According to SCAN+rVV10, Cs4CuAu2Ag [Pmm2] (remark: doubtful: it includes the strain energy of another functional's geometry) has an energy of mixing from Cs4Au3Ag and Cs4Cu3Ag in the Pmm2 structure of -17.30 meV/atom.